Computed values

Within r²SCAN+rVV10, La4RhSe3 (Cmmm) is found to have a formation energy from the elements of -1.86 eV per atom.